[HSE06 hybrid DFT] stannite Cu₂ZnSiTe₄, Te vacancy: 0–0 transition energy for hole capture starting from charge state -1 = 0.92 eV, reorganisation energy λ for hole capture by a centre of charge -1 = 0.58 eV